At the r²SCAN+rVV10 level, a self-trapped electron in triclinic C18H15CrNO3 in P-1 shows a trapping energy of 0.10 eV, a level below conduction band of 0.33 eV and a distortion energy of 0.23 eV.